Computed values

formula; space group; method; net spin moment [μB/atom]
PON; No. 19; r²SCAN; 0.0